First-principles data

HSE06 on r2SCAN geometries gives an O atom (bonded to 3 In and 1 Zn; 3.17 Å from the defect) at an O vacancy (charge 0; the missing O was bonded to 1 In, 1 Ga and 1 Zn; nearest metals In at 1.6 Å, Ga at 1.7 Å, Zn at 2.2 Å, Zn at 3.0 Å and Ga at 3.6 Å) in InGaZnO4 in the amorphous state (remark: such values missed their lab check; a learned potential made the glass) a ¹⁷O quadrupole coupling C_Q (eQV_zz/h) of -2.83 MHz. r²SCAN gives H at an interstitial site in amorphous In-Ga oxide (In:Ga = 3:1 at. ratio) (charge +1, as a hydroxyl whose O is bonded to In at 2.22 Å, In at 2.26 Å, In at 2.60 Å, with the next O 2.03 Å from H) (remark: a learned potential made the glass; this method's wavenumbers just missed their lab check) a harmonic vibrational frequency of the O-H stretch of 3584 1/cm, an O–H bond distance of 0.975 Å and a net atomic charge of H from Bader analysis of 0.60 e. r2SCAN-D4//ωB97X-D3(BJ) gives the gas-phase dissociative electron attachment e⁻ + AlMe2(O2CH) → AlMe2⁻ + O2CH (remark: not checked against measurements) a 0 K thermochemical limit for the reaction of 4.94 eV. LAK predicts that Nb5Ni4P4 in I4/m (r2SCAN structure) has an areal ballistic conductance for transport normal to the (001) plane of 0.346 ×10¹⁵ S/m², an areal ballistic conductance for transport normal to the (100) plane of 0.307 ×10¹⁵ S/m², an areal ballistic conductance for transport normal to the (110) plane of 0.311 ×10¹⁵ S/m², an areal ballistic conductance for transport normal to the (101) plane of 0.340 ×10¹⁵ S/m² and an areal ballistic conductance for transport normal to the (111) plane of 0.335 ×10¹⁵ S/m². r2SCAN+rVV10 predicts that wurtzite-structure AlN with 25% of its cation sites occupied by Yb (stress-free, one quasi-random Al36Yb12N48 cell, uniform polarization reversal through the layered hexagonal structure) (remark: not checked against measurements) has a barrier height for polarization switching of 203.9 meV per formula unit, an E_reversed − E_initial (dopants fixed in place) of 8.6 meV per formula unit and a ½ΔP on switching, c-axis component of 113.9 μC/cm2. rev-vdW-DF2 predicts that an ordered monolayer of the phosphonic acid C2H7O3P (R-PO(OH)2 → RPO3H* + ½ H2, R = ethyl) on pristine (111) facet of Cu (3.64 molecules per nm², 1 per cell) (remark: this kind of calculation missed its lab check; such changes were mostly too negative) has a Φ_coated − Φ_uncoated of -1.02 eV. r2SCAN-D4//ωB97X-D3(BJ) gives the gas-phase dissociative electron attachment e⁻ + Zn(allyl)Cl → ZnCl⁻ + allyl (remark: not checked against measurements) a 0 K thermochemical limit for the reaction of 0.19 eV. LAK on r2SCAN geometries predicts that an O atom (neighbours Zn at 1.93 Å (which has 4 O), In at 2.09 Å (6 O), In at 2.13 Å (5 O); 2.47 Å from the defect) at interstitial H (charge -1; as H on metal; nearest metals In at 1.8 Å, In at 2.3 Å, Zn at 2.4 Å, Zn at 3.0 Å and Zn at 3.1 Å) in amorphous In-Ga-Zn oxide (In:Ga:Zn = 2:1:1) (remark: such values missed their lab check; a learned potential made the glass; usually not the lowest form at this charge) has a ¹⁷O quadrupole coupling C_Q (eQV_zz/h) of 4.44 MHz and a ηQ of 0.24. RPBE//rev-vdW-DF2 gives surface-bound CH3CH(CH3)CH3 on aluminum-terminated RuAl(100) (remark: the same calculation in rev-vdW-DF2 missed its lab check) an adsorption energy (negative values indicate binding) of 0.13 eV and a reaction energy of formation from gaseous CH4 and gaseous H2 of 2.50 eV. r²SCAN predicts that (O2)_i in a-InZnO (In:Zn = 5:1) (at a site beside a void where it rests at charge 0 as a triplet O2 molecule, with O bonded to no metal, and O bonded to no metal, Fermi level at the conduction band minimum, against O2 gas) (remark: a learned potential made the glass; not checked against measurements, and a related check on crystals missed; without dispersion; one site in one model; in a larger cell the conduction band may take its electrons) has an energy of formation for charge state -2 of 1.22 eV. r²SCAN gives luberoite (Pt5Se4) (r2SCAN structure, axes b < a < c) a ρ×λ figure of merit (constant mean free path, from the isotropic average of the conductivity tensor) of 24.0 ×10⁻¹⁶ Ω m². B3LYP-D4/C-PCM gives the transition state in the aqueous cleavage of the Ge-O bond of Ge(GeH3)3-OH (a cluster model of germanium) by HCl (3 further explicit waters, etchant at 1 mol/L, its parts already together, direct path with no adduct; at this point: Ge-Cl forms, Ge-O breaks and 2 H transfers) a distance between the central Ge and the leaving O of 1.923 Å, an imaginary frequency magnitude of 531 1/cm, an interatomic distance r(Ge-Cl) for the developing bond of 3.077 Å and a ∠(incoming group···central atom–leaving group) of 170 °. PBEsol + transition-state theory with r2SCAN vibrations gives Al_ad on Al/Ru-terminated Ru2Al3(112) (Os2Al3 type) (ideal cut, lowest-energy termination) (remark: the same calculation in r2SCAN missed its lab check on pure metals' adatoms; this ideal face wouldn't be stable in equilibrium; uses lower magnetic states in which it wasn't relaxed) a decimal logarithm of the defect diffusivity in cm²/s for surface migration along [-110] at 300 °C of -9.0. GGA-PBEsol predicts that Al at the coincidence interface of Mo(110) with O-terminated α-quartz SiO2(0001) (one solute atom per 1.19 nm², matched at 17:6 surface cells, rotated by 4.7°, SiO2 strained by -0.9% and -4.3%) (remark: the same calculation in r2SCAN missed its lab check; an idealized interface, with no sites tried inside the SiO2; the partner has distorted; the conductor would break within itself first; the fracture surfaces are metastable; the bare oxygen-rich face may have a lower form) has a change in Griffith work of interfacial separation per solute atom (Rice-Wang, negative if embrittling), solute on the molybdenum fracture surface of -0.30 eV. PBE0-D3(BJ)/SMD//B3LYP-D4 gives the cleavage of the Si-N bond in Si(OH)3-NH2 (a Si3N4 model cluster) by aqueous F⁻ (3 further explicit waters, etchant at 1 mol/L, associative path) (remark: this method missed its lab check; the change with temperature is unreliable; ωB97M-V's Si-N barriers are far below those from measured etch rates) a lg(k/s⁻¹) per bond from Eyring theory at 80 °C and c(etchant) = 1 mol/L of 5.0. r2SCAN+rVV10 predicts that the reaction Si-H + HF → Si-F + H2 of one molecule with one Si-H bond in hydrogenated amorphous silicon carbide (SiC:H) with 42% H (modelled as Si40C44H60) (at one 1.5 Å bond picked for a low product, with the attacked Si bonded to 1 H and 3 C, and the leaving H to 1 Si) (remark: the glass is a bond-switching model) has a zero-point vibrational energy correction for the pre-reactive complex with respect to the separated molecule and glass of 0.05 eV, a ΔE_ZPE at the TS (vs. free gas + empty glass) of -0.03 eV and a zero-point contribution to the reaction energy (referenced to the isolated molecule and the empty glass, by-product in the gas phase) of -0.14 eV. rev-vdW-DF2 predicts that CCCCC* dissociation into CCC* and C2* on Ir(211) has a dTS(C–C) of the breaking bond of 2.05 Å, a modulus of the imaginary harmonic frequency of the transition structure on a rigid slab of 516 1/cm, a Bader charge on the adsorbate in the transition state (net) of -1.11 e and a ZPE(TS) − ZPE(reactant state) of -0.07 eV. RPBE at r2SCAN's lattice predicts that magnesium at the hafnium position complexed with carbon at the oxygen position (MgHf–CO) in m-HfO2 (charge -2, at a 3-fold site of O, C1 symmetry) has a C–O bond length at the defect of 1.597 Å. PBE0-D3(BJ)//ωB97X-D3(BJ) gives Co(allyl)(g) + e⁻ → Co(g) + allyl⁻(g) (remark: not checked against measurements) a 0 K thermochemical limit for the reaction of 1.33 eV. HSE gives Cl on As's site in zinc-blende GaAs in F-43m (with the pure elements as reservoirs) (remark: not checked against measurements) a formation energy with the Fermi level at midgap of 0.91 eV, a favored charge state for the Fermi level at the gap center of 2 e, a charge-state +2 formation energy (EF at the VB maximum) of -0.44 eV and a charge-state 0 formation energy (EF at the VB maximum) of 1.77 eV. rev-vdW-DF2//r2SCAN+rVV10 predicts that Si2H6 adsorbed on clean Si(100)-(2×2), primitive cell, buckled dimers (coverage 0.85 per nm², intact) (remark: the same calculation in r2SCAN+rVV10 missed its lab check; at best metastable, as a reacted form is lower in r2SCAN+rVV10) has an E_ads (negative for stable adsorption) of -0.60 eV. rev-vdW-DF2 predicts that cadmium atom replacing tin in a free-standing 1T-SnSe2 monolayer (remark: a lower bound, as the guest's own compounds aren't counted; not checked against measurements) has a formation enthalpy of the neutral defect, ΔHf(q = 0), Sn-rich, Cd chemical potential set by hcp Cd of 1.21 eV and a formation enthalpy of the neutral defect, ΔHf(q = 0), Se-rich, Cd chemical potential set by hcp Cd of 0.40 eV. HSE06 on r2SCAN geometries gives an O atom (bonded to 3 Ga at 1.85 to 1.94 Å) in amorphous In-Ga-Zn oxide (In:Ga:Zn = 1:3:2) (defect-free, quenched sample 1) (remark: such values missed their lab check; a learned potential made the glass) a ¹⁷O quadrupole coupling C_Q (eQV_zz/h) of 5.30 MHz. harmonic transition-state theory on optB88-vdW//rev-vdW-DF2 gives cyclo[C(CH2CH3)CH2CH2CH2CH2]* + * → cyclo[C(CH2CH3)CH2CH2CH2CH]* + H* on NiSi(111) (Ni/Si-terminated) (remark: the same calculation in rev-vdW-DF2 missed its lab check on barriers) a log10 k_fwd (s⁻¹) at 200 °C of -0.6, a log10 k_fwd (s⁻¹) at 300 °C of 1.8, a log10 k_fwd (s⁻¹) at 400 °C of 3.4 and a log10(k_rev/s⁻¹) at 300 °C, per site at unit coverages of -1.5. HSE06-D3(BJ)//r2SCAN+rVV10 predicts that the etch reaction MgF2(s) + HCl(g) → MgFCl(g) + HF(g) of MgF2 bulk in P42/mnm (remark: only r2SCAN+rVV10 has a lab check's verdict) has an overall reaction energy, normalized per atom removed of 3.97 eV. GGA-PBEsol gives interstitial N at the (211) twin boundary in θ-CuAl2 (one solute atom per 0.74 nm²) (remark: not checked against measurements) a Δ(2γ_int) per solute atom in the Rice-Wang model, solute in the as-cleaved position (negative = embrittling) of 0.30 eV. ωB97M-V//ωB97X-D3(BJ) predicts that gaseous CH3Br (name: bromomethane) (remark: not checked against measurements) has an adiabatic electron affinity (anion is a weakly bound complex of fragments) of 0.46 eV and a vertical detachment energy of the anion (weakly bound fragments) of 3.38 eV. r2SCAN-D4//ωB97X-D3(BJ) predicts that the gas-phase dissociative ionization e⁻ + AlPhCl → AlCl + Ph⁺ + 2 e⁻ (remark: not checked against measurements) has a 0 K thermochemical limit for the reaction of 10.24 eV. HSE06 on r2SCAN geometries gives an O atom (bonded to 2 In and 1 Ga; to 3 In and 1 Ga without the defect; 2.78 Å from the defect) at interstitial H (charge -1; as a hydroxyl; nearest metals Ga at 2.4 Å, In at 2.4 Å, In at 2.7 Å, Ga at 2.9 Å and In at 2.9 Å) in amorphous oxide with a metal composition of In:Ga:Zn = 5:1:3 (remark: such values missed their lab check; a learned potential made the glass; the structure isn't a minimum in HSE06; metals trap two of the electrons, and in HSE06 such forms are almost never as stable as charge +1; includes a lasting rearrangement of the glass) a ¹⁷O quadrupole coupling C_Q (eQV_zz/h) of 5.45 MHz. r²SCAN gives a perfect crystal of bcc Mo (pulled normal to (114) at 0 K with the lateral lattice held and no shear, in its smallest cell, which allows no slip, tension positive) a σn at ε = 30% of 41.5 GPa and a σn at ε = 33% of 41.2 GPa. r2SCAN+rVV10//rev-vdW-DF2 gives solid Zr2(NMe2)8 (molecular crystal, space group C2/c, 2 formula units per primitive cell, hypothetical packing copied from the Hf analogue) (remark: the same calculation in rev-vdW-DF2 missed its lab check on differences between like compounds; melting and decomposition are ignored; a very soft mode may overstate the entropy and pressure) a decadic logarithm of the saturation pressure p_sat in Pa at -25 °C of -4.0, a decadic logarithm of the saturation pressure p_sat in Pa at 25 °C of 0.1, a decadic logarithm of the saturation pressure p_sat in Pa at 75 °C of 2.9 and a solid–vapour equilibrium temperature at 1 Torr of 332 K. rev-vdW-DF2 predicts that CH2NH* dissociation into CH2* and NH* on Co(0001) (remark: this method missed its lab check) has a forward barrier Ea,fwd, referenced to the adsorbed reactant of 0.84 eV and an apparent activation energy relative to the gas-phase reactant of -0.69 eV.